formula & symmetry & case & theory & remark & result \\
\hline
gaseous Si(O)HBr & - & name: bromohydridooxosilicon & ωB97X-D3(BJ) & - & internuclear separation R(Si–O) 1.509 angstrom; internuclear separation R(Si–H) 1.472 angstrom; internuclear separation R(Si–Br) 2.171 angstrom; θ(Br–Si–H) 108 deg; θ(Br–Si–O) 126 deg; θ(H–Si–O) 126 deg \\
amorphous InGaZnO4 (cooled at 3 K/ps) & - & O atom (of a hydroxyl; neighbours In at 2.11 Å (which has 6 O), In at 2.14 Å (6 O); H at 0.980 Å; 0.98 Å from the defect) at interstitial H (charge +1; as a hydroxyl; nearest metals In at 2.6 Å, Zn at 2.6 Å, In at 2.6 Å, Ga at 2.7 Å and Zn at 2.9 Å) & HSE06 on r²SCAN geometries & such values missed their lab check; a learned potential made the glass; includes a lasting rearrangement of the glass; the sign means little, as η is near 1 & ¹⁷O NMR quadrupolar coupling parameter C_Q 6.82 MHz; quadrupolar asymmetry 0.70 \\
amorphous SiO$_{2}$ surface at a coverage of 4.1 OH per nm² & - & C atom (in C3H10N, which has no bond to the surface; bonded to 3 H and N) of reacted HNEtMe (turned into C3H10N (with H from the slab, with no bond to the surface)), coverage = 0.69/nm2 & PBEsol ΔSCF on r²SCAN+rVV10 geometries & its lab check passed, but had no case like this; one small patch, and a learned potential made the glass; the surface is metastable, as it has a lower form; other products may be lower & C 1s BE (vs. E$_{vac}$ of the adsorbate-free surface, one-point calibration to experiment) 292.33 eV \\
adsorbed WO$_{2}$Cl$_{2}$ on W(110) & - & - & rev-vdW-DF2 & a pose with a barely broken bond is lower; some starts fell apart, so it may be short-lived & ΔE$_{ZPE}$,ads 0 eV; net Bader charge of the adsorbate -1.71 e; work function change upon adsorption at one adsorbate per 1.14 nm² -0.05 eV; highest-frequency harmonic mode of the adsorbate 676 1/cm \\
Cu & Fm-3m & P on Cu's site & RPBE & not checked against measurements & relative formation energy of P (most stable site = 0) 0.00 eV \\
bare C54-TiSi2(001) & - & surface Ti atom (bonded to 8 Si, and to As of the adsorbate; level with the adsorbate-free surface's top heavy atom) beside intact adsorbed AsH3, coverage 0.64 per nm² & r²SCAN+rVV10 & the thin slab distorts; the surface is metastable, as it has a lower form; at best metastable, as a reacted form is lower & min. Ti-Si bond distance 2.53 angstrom; distance from Ti to its farthest bonded Si neighbor 2.88 angstrom; Ti–As bond length to the adsorbate 2.68 angstrom \\
α-Al$_{2}$O$_{3}$ & #167 & zirconium–hydrogen complex (Zr$_\text{Al}$–H$_\text{i}$), charge 0, C3 symmetry, local vibrational mode: the 2nd highest of 2, 2-fold degenerate & PBEsol at r²SCAN's lattice & - & ν$_{harm}$ 1132 1/cm \\
amorphous In-Ga-Zn oxide (In:Ga:Zn = 1:2:1) & - & O atom (neighbours Ga at 1.88 Å (which has 4 O), Ga at 1.92 Å (5 O), Ga at 1.93 Å (4 O), Zn at 2.30 Å (5 O); 2.41 Å from the defect) at interstitial H (charge -1; as H on metal; nearest metals Ga at 1.7 Å, Zn at 1.7 Å, Ga at 2.5 Å, Zn at 2.7 Å and Ga at 3.0 Å) & r²SCAN ΔSCF & not checked against measurements; a learned potential made the glass; usually not the lowest form at this charge; includes a lasting rearrangement of the glass; without the cell's charged background, about 0.2 eV higher per unit of positive charge & O 1s chemical shift in binding energy, referenced to the average of all O sites in the defect-free film 0.26 eV \\
solid Ti(C11H19NSi)Cl2 (C11H19NSi has SMILES CC(C)(C)[N-][Si](C)(C)c1ccc[cH-]1) & - & molecular crystal, sp. gr. P-1, Z$_{prim}$ = 2, one ordered configuration of the disordered crystal & rev-vdW-DF2 & this method missed its lab check on differences between like compounds; this functional's sublimation energies depend on the pseudopotentials & electronic energy change on sublimation (no vibrational terms) 109.1 kJ mol⁻¹; ΔH$_{sub}$(298 K) estimated as ΔE$_{static}$ − 2RT 104.1 kJ mol⁻¹; cohesive energy of the crystal relative to unrelaxed molecules 112.5 kJ mol⁻¹; energy change upon gas-phase geometry optimization of a molecule extracted from the crystal -3.4 kJ mol⁻¹ \\
amorphous 1:3:2 indium-gallium-zinc oxide & - & Ga atom (bonded to 4 O at 1.83 to 1.88 Å), defect-free, melt-quenched sample 2 & HSE06 on r²SCAN geometries & such values missed their lab check; a learned potential made the glass & ⁷¹Ga QCC (C_Q) -13.8 MHz \\
cubic BAs & F-43m & Al on B's site, neutral & r²SCAN + T-matrix and Boltzmann transport & this method missed its lab check & κ$_{L}$ at 300 K with 1 × 10¹⁷ defects/cm³ 1430 W/(m·K); κ$_{L}$ at 300 K with 1 × 10¹⁸ defects/cm³ 1230 W/(m·K); κ$_{L}$ at 300 K with 1 × 10¹⁹ defects/cm³ 624 W/(m·K); phonon thermal conductivity at 300 K and a defect density of 1 × 10²⁰ cm⁻³ 193 W/(m·K); κ$_{L}$ at 300 K with 1 × 10²¹ defects/cm³ 71.4 W/(m·K) \\
amorphous In-Ga-Zn oxide (In:Ga:Zn = 2:1:1) & - & In atom (bonded to 5 O at 2.06 to 2.22 Å), defect-free, quenched sample 7 & r²SCAN with semicore states & such values missed their lab check, which had only other elements; a learned potential made the glass & ¹¹⁵In C_Q -177 MHz \\